Simulation summary

r²SCAN+rVV10 run on RbLiPaTe4 in P21/m finished: PDOS(EF) of protactinium 6d orbitals per eV per atom of Pa = 0.043, PDOS(EF) of protactinium 5f orbitals per eV per atom of Pa = 0.71, PDOS(EF) of tellurium 5s orbitals per eV per atom of Te = 0.004, PDOS(EF) of tellurium 5p orbitals per eV per atom of Te = 0.074
r²SCAN run on Al11Hf5 in P4mm, no. 99 finished: PDOS(EF) of hafnium 5d orbitals per eV per atom of Hf = 0.59, PDOS(EF) of aluminum 3p orbitals per eV per atom of Al = 0.13
r²SCAN run on Sn2Al3IrY3 in P-62m, no. 189 finished: PDOS(EF) of yttrium 4d orbitals per eV per atom of Y = 0.42, PDOS(EF) of iridium 5d orbitals per eV per atom of Ir = 0.19, PDOS(EF) of aluminum 3p orbitals per eV per atom of Al = 0.12, PDOS(EF) of tin 5s orbitals per eV per atom of Sn = 0.007, PDOS(EF) of tin 5p orbitals per eV per atom of Sn = 0.079
r²SCAN run on Ir9Ta2Sc in P4/mmm, no. 123 finished: PDOS(EF) of scandium 3d orbitals per eV per atom of Sc = 0.19, PDOS(EF) of tantalum 5d orbitals per eV per atom of Ta = 0.21, PDOS(EF) of iridium 5d orbitals per eV per atom of Ir = 0.52
r²SCAN run on BaRu3Ge6 in Cmcm finished: PDOS(EF) of barium 5d orbitals per eV per atom of Ba = 0.20, PDOS(EF) of ruthenium 4d orbitals per eV per atom of Ru = 0.67, PDOS(EF) of germanium 4s orbitals per eV per atom of Ge = 0.015, PDOS(EF) of germanium 4p orbitals per eV per atom of Ge = 0.17
r²SCAN run on InAu3Mg in P2_1/m, no. 11 finished: PDOS(EF) of gold 5d orbitals per eV per atom of Au = 0.063, PDOS(EF) of indium 5s orbitals per eV per atom of In = 0.11, PDOS(EF) of indium 5p orbitals per eV per atom of In = 0.45
r²SCAN run on ordered Ta0.8Nb0.2Mo in P4/mmm, no. 123 finished: PDOS(EF) of tantalum 5d orbitals per eV per atom of Ta = 0.37, PDOS(EF) of niobium 4d orbitals per eV per atom of Nb = 0.40, PDOS(EF) of molybdenum 4d orbitals per eV per atom of Mo = 0.56
r²SCAN run on Ni3IrSb8 in P2/m finished: PDOS(EF) of nickel 3d orbitals per eV per atom of Ni = 0.32, PDOS(EF) of iridium 5d orbitals per eV per atom of Ir = 0.26, PDOS(EF) of antimony 5s orbitals per eV per atom of Sb = 0.047, PDOS(EF) of antimony 5p orbitals per eV per atom of Sb = 0.29
r²SCAN+U run on TiFe2Sr3O9 in P4/mmm, no. 123 finished: PDOS(EF) of strontium 4d orbitals per eV per atom of Sr = 0.001, PDOS(EF) of iron 3d orbitals per eV per atom of Fe = 0.098, PDOS(EF) of titanium 3d orbitals per eV per atom of Ti = 0.011, PDOS(EF) of oxygen 2p orbitals per eV per atom of O = 0.087
r²SCAN+rVV10 run on IrLa6Se5 in C2/m, no. 12 finished: PDOS(EF) of lanthanum 5d orbitals per eV per atom of La = 0.86, PDOS(EF) of lanthanum 4f orbitals per eV per atom of La = 0.093, PDOS(EF) of iridium 5d orbitals per eV per atom of Ir = 0.16, PDOS(EF) of selenium 4p orbitals per eV per atom of Se = 0.059
r²SCAN run on Ti4TaNb in P-1 finished: PDOS(EF) of titanium 3d orbitals per eV per atom of Ti = 1.24, PDOS(EF) of tantalum 5d orbitals per eV per atom of Ta = 0.80, PDOS(EF) of niobium 4d orbitals per eV per atom of Nb = 0.92
r²SCAN run on PdY6Ge2 in P-62m, no. 189 finished: PDOS(EF) of yttrium 4d orbitals per eV per atom of Y = 0.72, PDOS(EF) of palladium 4d orbitals per eV per atom of Pd = 0.17, PDOS(EF) of germanium 4s orbitals per eV per atom of Ge = 0.022, PDOS(EF) of germanium 4p orbitals per eV per atom of Ge = 0.30